Computed values

Al5BN6 in P3m1 by PBEsol => ΔEf -1.3 eV per atom
NaLiTa2O6 in R3 by PBE => ΔEf -2.7 eV per atom
Pb3Ba in Pm-3m by MACE-MPA-0 (machine-learned potential) => ΔEf -0.3 eV per atom; vs measured: Pb3Ba (R-3m): formation enthalpy -176 kJ/mol
Sc5SbSe9, sheet by LAK (remark: doubtful: it includes the strain energy of another functional's geometry) => ΔEf -1.5 eV per atom
AlInO3 in C2/m by PBEsol => ΔEf -2.4 eV per atom
Cd2SeTe in P2 by PBE (remark: doubtful: it includes the strain energy of another functional's geometry) => ΔEf -0.5 eV per atom
Zr2TiO6 in I4/mmm by revPBE (remark: doubtful: it includes the strain energy of another functional's geometry) => ΔEf -3.1 eV per atom
Sb2AlAs3 in P3m1 by PBE+D3(BJ) (remark: doubtful: it relaxed to a cell whose proportions differ from the given one's by over 8%) => ΔEf 0.1 eV per atom
ZnPbSSe in R3m by PBEsol => ΔEf -0.5 eV per atom
Pb4GeSn3 in Cm by PBEsol => ΔEf 0.2 eV per atom
V4CN3 in Pm-3m by PET-OMat-S (machine-learned potential) => ΔEf -0.9 eV per atom
TaSbO5 in I4mm by revTPSS (remark: doubtful: it includes the strain energy of another functional's geometry) => ΔEf -1.8 eV per atom
HfTa2NbC4 in I4/mmm by PET-MAD-S 1.6 (machine-learned potential) => ΔEf -0.8 eV per atom
Ni3Cu3InBi in Pm by LDA => ΔEf 0.1 eV per atom
Hf3SiNb2N6 in P-3m1 by r2SCAN => ΔEf -1.3 eV per atom
Mg3ZnO4 in C2/c by PBE => ΔEf -2.4 eV per atom